Calculated properties

| Crystal | Symmetry | Method | Result |
|---|---|---|---|
| KTlHg₂Cl₈ | P-1 | r2SCAN+rVV10 | average Bader volume of K 21.6 Å3; average Bader volume of Tl 18.3 Å3; average Bader volume of Hg 23.2 Å3; average Bader volume of Cl 31.4 Å3 |
| C₁₈H₁₇ClO₂S | P-1 | r2SCAN+rVV10 | average Bader volume of C 9.9 Å3; average Bader volume of H 6.6 Å3; average Bader volume of O 15.7 Å3; average Bader volume of S 15.5 Å3; average Bader volume of Cl 32.1 Å3 |
| Cr₂Pd₉Ag | P4/mmm | DFT (r2SCAN) | average Bader volume of Cr 10.6 Å3; average Bader volume of Pd 15.9 Å3; average Bader volume of Ag 15.0 Å3 |
| Rh₂TiIn | I4/mmm | DFT (r2SCAN) | average Bader volume of Rh 18.6 Å3; average Bader volume of Ti 9.7 Å3; average Bader volume of In 15.0 Å3 |
| C₁₀H₂₀Cl₂N₄Pd | P2₁/c | r2SCAN+rVV10 | average Bader volume of N 11.8 Å3; average Bader volume of H 6.3 Å3; average Bader volume of Pd 18.2 Å3; average Bader volume of C 8.1 Å3; average Bader volume of Cl 29.9 Å3 |
| RbNiTc₂O₈ | C2/m | r2SCAN+U | average Bader volume of Rb 26.4 Å3; average Bader volume of Ni 8.6 Å3; average Bader volume of Tc 11.7 Å3; average Bader volume of O 17.0 Å3 |
| In3Ga5 | P4/mmm | DFT (r2SCAN) | average Bader volume of In 24.9 Å3; average Bader volume of Ga 18.8 Å3 |
| NaUBr₆ | C2 | r2SCAN+U | average Bader volume of Na 9.9 Å3; average Bader volume of U 18.6 Å3; average Bader volume of Br 42.2 Å3 |
| BeAl₂B₂₈ | P1 | DFT (r2SCAN) | average Bader volume of Be 2.2 Å3; average Bader volume of Al 4.1 Å3; average Bader volume of B 8.3 Å3 |
| Nb₄InC₂Sb | P-6m2 | DFT (r2SCAN) | average Bader volume of Nb 13.9 Å3; average Bader volume of In 24.1 Å3; average Bader volume of C 11.8 Å3; average Bader volume of Sb 23.8 Å3 |
| SrYF₅ | P4/mmm | DFT (r2SCAN) | average Bader volume of Sr 15.9 Å3; average Bader volume of Y 11.6 Å3; average Bader volume of F 12.7 Å3 |
| Rh2FeAl | P4/mmm | DFT (r2SCAN) | average Bader volume of Rh 18.9 Å3; average Bader volume of Fe 10.2 Å3; average Bader volume of Al 5.2 Å3 |
| BaCo(CO₃)F₂ | P6₃ | r2SCAN+U | average Bader volume of Ba 22.8 Å3; average Bader volume of Co 9.6 Å3; average Bader volume of C 2.8 Å3; average Bader volume of O 12.6 Å3; average Bader volume of F 13.8 Å3 |
| Dy₄RhIn | F-43m | DFT (r2SCAN) | average Bader volume of Dy 22.5 Å3; average Bader volume of Rh 31.7 Å3; average Bader volume of In 34.3 Å3 |
| Hf2Zn3 | Cmcm | DFT (r2SCAN) | average Bader volume of Hf 16.6 Å3; average Bader volume of Zn 17.6 Å3 |
| Bi₂GeO₅ | C2/c | DFT (r2SCAN) | average Bader volume of Bi 18.8 Å3; average Bader volume of Ge 8.2 Å3; average Bader volume of O 16.1 Å3 |
| HfZnAl | Imma | DFT (r2SCAN) | average Bader volume of Hf 17.1 Å3; average Bader volume of Zn 18.2 Å3; average Bader volume of Al 14.4 Å3 |
| BaPd₂InGa | P4/nmm | DFT (r2SCAN) | average Bader volume of Ba 26.0 Å3; average Bader volume of Pd 24.4 Å3; average Bader volume of In 22.4 Å3; average Bader volume of Ga 18.4 Å3 |
| Y₄FeSb | C2/c | DFT (r2SCAN) | average Bader volume of Y 22.6 Å3; average Bader volume of Fe 30.7 Å3; average Bader volume of Sb 44.5 Å3 |
| C₈H₈O₃S | P2₁/c | r2SCAN+rVV10 | average Bader volume of C 10.2 Å3; average Bader volume of H 5.9 Å3; average Bader volume of O 18.0 Å3; average Bader volume of S 6.9 Å3 |
| HfTcFeSb | F-43m | DFT (r2SCAN) | average Bader volume of Hf 12.8 Å3; average Bader volume of Tc 17.9 Å3; average Bader volume of Fe 13.5 Å3; average Bader volume of Sb 18.7 Å3 |
| ZrNiCuAl | F-43m | DFT (r2SCAN) | average Bader volume of Zr 13.3 Å3; average Bader volume of Ni 17.7 Å3; average Bader volume of Cu 16.3 Å3; average Bader volume of Al 10.5 Å3 |
| Pt₅Ag₇ | Pm | DFT (r2SCAN) | average Bader volume of Pt 17.5 Å3; average Bader volume of Ag 15.4 Å3 |
| C₅H₆N₂O₃ | P2₁/c | r2SCAN+rVV10 | average Bader volume of C 8.6 Å3; average Bader volume of H 3.8 Å3; average Bader volume of O 17.4 Å3; average Bader volume of N 13.1 Å3 |
| RhPO4 | Imma | DFT (r2SCAN) | average Bader volume of Rh 11.9 Å3; average Bader volume of P 2.9 Å3; average Bader volume of O 13.7 Å3 |
| SrZn2Al | Cmcm | DFT (r2SCAN) | average Bader volume of Sr 20.7 Å3; average Bader volume of Zn 25.7 Å3; average Bader volume of Al 17.1 Å3 |
| Ba₈Sb₅Te | I-4 | r2SCAN+rVV10 | average Bader volume of Ba 30.5 Å3; average Bader volume of Sb 54.8 Å3; average Bader volume of Te 52.4 Å3 |
| BaAg₂BiSb | P4/nmm | r2SCAN+rVV10 | average Bader volume of Ba 28.3 Å3; average Bader volume of Ag 23.2 Å3; average Bader volume of Bi 32.4 Å3; average Bader volume of Sb 31.6 Å3 |
| Pd₄InSi | Pnma | DFT (r2SCAN) | average Bader volume of Pd 17.0 Å3; average Bader volume of In 16.1 Å3; average Bader volume of Si 9.9 Å3 |
| Sn6PTe3S2 | C2/m | r2SCAN+rVV10 | average Bader volume of Sn 23.3 Å3; average Bader volume of P 25.7 Å3; average Bader volume of Te 35.3 Å3; average Bader volume of S 26.4 Å3 |
| Cr(PO4)(OH) | P-1 | r2SCAN+U | average Bader volume of Cr 6.8 Å3; average Bader volume of H 1.9 Å3; average Bader volume of P 2.7 Å3; average Bader volume of O 14.1 Å3 |
| K₂LiLuAs₂ | Ibam | r2SCAN+rVV10 | average Bader volume of K 24.1 Å3; average Bader volume of Li 4.2 Å3; average Bader volume of Lu 17.3 Å3; average Bader volume of As 49.7 Å3 |